| Formula | Space group | Case | Method | τ_4ph⁻¹/τ_tot⁻¹ for heat-carrying phonons at room temperature (machine-learned potential, Boltzmann equation) [%] | Mean free path above which phonons carry half of the heat at room temperature (Boltzmann transport, machine-learned potential) [nm] | MLIP lattice thermal conductivity in the a direction at room temperature from the phonon BTE [W/m-K] | κL along b at room temperature (BTE, MLIP) [W/m-K] | κL,c(300 K) from MLIP + phonon BTE [W/m-K] | observed |
|---|---|---|---|---|---|---|---|---|---|
| Ga₇AlSb₈ | F-43m | temperature: 300 | Boltzmann equation in PET-MAD, on a structure that the potential relaxed and DFT didn't | 20.0 | 1283.9 | 38.77 | 38.77 | 38.77 | - |
| Cu₂SiSe₃ | Cc | temperature: 300 | Boltzmann equation in PET-MAD, on a structure that the potential relaxed and DFT didn't | 14.3 | 103.7 | 3.22 | 2.61 | 3.58 | - |
| copper germanium sulfide | Cc | temperature: 300 | Boltzmann equation in PET-MAD, on a structure that the potential relaxed and DFT didn't | 14.3 | 116.3 | 5.91 | 4.40 | 5.71 | thermal conductivity = 1.2 W/(m K) (polycrystal, 298 K) |